First-principles data

* W (110), bare, reaction MoOF4 → MoF4* + O* at a full inhibitor layer of butanethiol (bound by BuSH → C4H9* + S* + ½ H2; 2.7 per nm²), less one molecule per cell,, 1.48 nm² of surface per supercell: r2SCAN+rVV10 net Bader charge of the reacting W atom at the TS 0.50 e, net Bader charge of the reacting Mo atom at the TS 1.62 e, net Bader charge of the reacting O atom at the TS -1.16 e